Calculated properties

NiPd3Si8 (Pm-3m, #221)
functional: DFT-LDA
formation energy from the elements: -0.32 eV per atom

NaRb2TlCl6 (R-3, #148)
functional: evGW@r2SCAN
theoretical direct band gap: 5.432 eV